[ωB97M-V/SMD//B3LYP-D4] first transition state in the aqueous cleavage of the Si-Si bond of SiH2(SiH3)-SiH3 (a cluster model of silicon) by OH⁻, 3 further explicit waters, etchant at 1 mol/L, associative path; at this point: Si-O forms: WBI(Si–Si_leaving) = 0.99, IAO atomic charge at the Si centre = 0.30 e, IAO charge on the leaving Si = 0.38 e, Wiberg bond index of the forming Si–O bond = 0.19
[CCSD(T)//ωB97X-D3(BJ)] gas-phase dissociation Mg(NH2)(OiPr) → Mg(NH2) + OiPr (remark: not checked against measurements): bond dissociation energy D_0 = 4.31 eV
[PBEsol on HSE06 geometries] β-silicon nitride, Si-H pair (Si_N–H_i), charge -1, spin 1/2, on the N site with 3 Si at a mean 1.74 Å, about C1 symmetry, nucleus: Si with 4 N at 1.71 to 1.74 Å, 4.75 Å from the atom with the most spin (remark: this charge is never the stable one): site spin magnetisation (Voronoi-cell integration) = 0.010 electrons
[scalar-relativistic LDA] isolated neutral Y–La diatomic system, lowest electronic state found, relative to the separated-atom limit (remark: not checked against measurements): interaction energy at a separation of 0.35 Å = 8388.2 eV, interaction energy at a separation of 0.4 Å = 5746.0 eV, interaction energy at a separation of 0.45 Å = 4116.3 eV, interaction energy at a separation of 0.5 Å = 3048.2 eV, interaction energy at a separation of 0.6 Å = 1745.8 eV, interaction energy at a separation of 0.7 Å = 1013.9 eV